formula  system  functional  N↑ − N↓ summed over all Ga atoms [electrons]  N↑ − N↓ summed over all In atoms [electrons]  N↑ − N↓ summed over all O atoms [electrons]
β-Ga$_{2}$O$_{3}$  In–vacancy defect pair ($\mathrm{In_{Ga}}$–$\mathrm{V_{Ga}}$), charge -1, spin 1, on the Ga site with 4 O at a mean 1.84 Å and the Ga site with 6 O at a mean 2.00 Å, about Cs symmetry  r2SCAN on HSE06 geometries  -0.04  0.00  2.04